Simulation summary

PBEsol predicts that Mg3Y3Hg3Tl2In in Imm2 has a mean interatomic distance between indium and its 8 nearest neighbouring atoms of 3.112 Å. r²SCAN predicts that Co8InGaAl6 in Fmmm has a mean interatomic distance between indium and its 8 nearest neighbouring atoms of 2.517 Å.